Crystal & Space group & System & Method & Remark & Result \\
\hline
bare β-Si3N4(0001) & - & B atom (bonded to 3 Cl, and to N of the surface) of intact adsorbed BCl3, coverage 0.67 per nm² & PBEsol ΔSCF on r²SCAN+rVV10 geometries & not checked against measurements; the surface is metastable, as it has a lower form; at best metastable, as a reacted form is lower; less sure, as electrons probably drifted into a level that the hole pulls down & shift in B 1s core ionisation energy relative to boron attached to 3 Cl in BCl₃ gas -0.35 eV \\
wurtzite GaN & P63mc & B on Ga's site next to F on N's site, charge +2, atom: B with 3 N at 1.52 to 1.53 Å, part of the defect & HSE06 ΔSCF on r²SCAN geometries & such values missed their lab check, which had only other elements & B 1s BE shift referenced to the boron-on-gallium defect with charge 0 0.76 eV \\
alpha-quartz SiO2 & P3221 & B on Si's site next to interstitial H, charge 0, atom: B with 3 O at 1.37 to 1.38 Å, part of the defect & r²SCAN ΔSCF & such values missed their lab check, which had only other elements & B 1s BE shift referenced to the boron-on-silicon defect with charge -1 1.55 eV; initial-state component of the B 1s XPS chemical shift, referenced to boron substituting for silicon in the -1 charge state 1.52 eV; final-state contribution to the B 1s core-level shift relative to B on the Si site in charge state -1 0.03 eV \\
bare (010) surface of NiSi (space group Pnma, b < a and b < c) & - & B atom (in BF2; bonded to 2 F, and to Si of the surface) of reacted BF3 (split into BF2 (on Si) and F (on Si)), coverage 0.89 per nm² & PBEsol ΔSCF on r²SCAN+rVV10 geometries & not checked against measurements; the thin slab distorts; the surface is metastable, as it has a lower form; other products may be lower & XPS chemical shift of B 1s vs. B bonded to 3 F in BF₃(g) (adsorbate-free surface work function added) -6.24 eV \\
pristine RuAl (110) facet & - & B atom (in BCl2; bonded to 2 Cl, and to 2 Ru of the surface) of reacted BCl3 (split into BCl2 (on Ru) and Cl (on Al and Ru)), coverage 1.00 per nm² & RPBE ΔSCF on r²SCAN+rVV10 geometries & not checked against measurements; other products may be lower & XPS chemical shift of B 1s vs. B bonded to 3 Cl in BCl₃(g) (adsorbate-free surface work function added) -4.54 eV \\
adsorbate-free Cu(111) & - & B atom (in BBr2; bonded to 2 Br, and to 3 Cu of the surface) of reacted BBr3 (split into BBr2 (on Cu) and Br (on Cu)), coverage 1.14 per nm² & PBEsol ΔSCF on r²SCAN+rVV10 geometries & not checked against measurements; other products may be lower & XPS chemical shift of B 1s vs. B bonded to 3 Br in BBr₃(g) (adsorbate-free surface work function added) -4.01 eV \\
diamond-cubic Ge & - & Fᵢ-B_Ge pair, at the measured lattice, charge 0, atom: B with 1 F at 1.50 Å and 3 Ge at 2.13 to 2.14 Å, part of the defect & r²SCAN ΔSCF & such values missed their lab check, which had only other elements; one k-point can split like atoms by about 0.3 eV & B 1s BE shift referenced to the boron-on-germanium defect with charge -1 1.41 eV; initial-state component of the B 1s XPS chemical shift, referenced to boron substituting for germanium in the -1 charge state 1.08 eV; final-state contribution to the B 1s core-level shift relative to B on the Ge site in charge state -1 0.33 eV \\
adsorbate-free Ir(111) & - & B atom (bonded to 3 H, and to 3 Ir of the surface) of intact adsorbed BH3, coverage 0.98 per nm² & RPBE ΔSCF on r²SCAN+rVV10 geometries & not checked against measurements; at best metastable, as a reacted form is lower & XPS chemical shift of B 1s vs. B bonded to 3 H in BH₃(g) (adsorbate-free surface work function added) -3.43 eV \\
clean Si(100)-p(2×2) surface with asymmetric dimers & - & B atom (in BCl2; bonded to 2 Cl, and to Si of the surface) of reacted BCl3 (split into BCl2 (on Si) and Cl (on Si)), coverage 0.85 per nm² & PBEsol ΔSCF on r²SCAN+rVV10 geometries & not checked against measurements; other products may be lower; less sure, as electrons probably drifted into a level that the hole pulls down & shift in B 1s core ionisation energy relative to boron attached to 3 Cl in BCl₃ gas -3.77 eV \\
p(2×1)-O/Mo(110) (0.5 ML, threefold hollow) & - & B atom (bonded to 4 H and B; 2.5 Å above the adsorbate-free surface's top heavy atom) of intact adsorbed B2H6, coverage 0.89 per nm² & r²SCAN ΔSCF on r²SCAN+rVV10 geometries & not checked against measurements; at best metastable, as a reacted form is lower & binding-energy shift ΔE_B of the B 1s level from that of B bound to 4 H and one B in gaseous B₂H₆ after addition of the adsorbate-free surface's work function φ -1.82 eV; ΔBE_initial(B 1s) vs B bonded to 4 H and B in gas-phase B₂H₆ (adsorbate-free surface WF added) 0.91 eV; final-state term of the B 1s CLS (ref. B bound to 4 H and B in B₂H₆ gas, adsorbate-free surface WF added) -2.73 eV \\
BN & F4̄3m & V_N-V_B pair, charge -2, atom: B with 3 N at 1.55 Å, 1.5 Å from the defect & PBEsol ΔSCF on r²SCAN geometries & such values missed their lab check, which had only other elements & E_B(B 1s) − E_B(B 1s, perfect crystal) -1.56 eV \\
cubic AsB & F4̄3m & Hᵢ-V_B pair, charge -2, atom: B with 4 As at 2.05 to 2.08 Å, 3.4 Å from the defect & HSE06 ΔSCF on r²SCAN geometries & such values missed their lab check, which had only other elements & E_B(B 1s) − E_B(B 1s, perfect crystal) -0.98 eV \\
2H-AlN & - & V_N-B_Al pair, charge +3, atom: B with 3 N at 1.52 to 1.53 Å, part of the defect & PBEsol ΔSCF on r²SCAN geometries & such values missed their lab check, which had only other elements & B 1s BE shift referenced to the boron-on-aluminum defect with charge 0 1.27 eV \\
bare alpha-Al₂O₃ (0001) & - & B atom (in BCl2; bonded to 2 Cl, and to 2 O of the surface) of reacted BCl3 (split into BCl2 (on Al and O) and Cl (on Al)), coverage 0.73 per nm² & r²SCAN ΔSCF on r²SCAN+rVV10 geometries & not checked against measurements; other products may be lower & shift in B 1s core ionisation energy relative to boron attached to 3 Cl in BCl₃ gas -1.33 eV; initial-state contribution to the B 1s core-level shift relative to B bonded to 3 Cl in gas-phase BCl₃ -0.29 eV; final-state contribution to the B 1s core-level shift relative to B bonded to 3 Cl in gas-phase BCl₃ -1.04 eV \\
4H-CSi & - & P_Si-B_Si pair, 4H polytype, charge 0, on the Si site with 4 C at 1.89 to 1.90 Å and the Si site with 4 C at 1.88 to 1.89 Å, atom: B with 4 C at 1.74 to 1.84 Å, part of the defect & PBEsol ΔSCF on r²SCAN geometries & such values missed their lab check, which had only other elements & B 1s BE shift referenced to the boron-on-silicon defect with charge -1 0.49 eV \\
zinc-blende Si₀.₅Ge₀.₅ & - & Bᵢ defect, an ordered alloy, charge -1, atom: B with 3 Si at 2.01 to 2.06 Å and 1 Ge at 2.06 Å, part of the defect & HSE06 ΔSCF on r²SCAN geometries & such values missed their lab check, which had only other elements; one k-point can split like atoms by about 0.3 eV & B 1s BE shift referenced to the boron-on-germanium defect with charge -1 -0.66 eV \\